Simulation summary

Calculations on Ru$_3$NiPt$_2$ (space group R3m, No. 160) (cell parameters taken from Pt$_2$NiAl$_3$) with HSE06 yield a computed bandgap of 0.00 eV.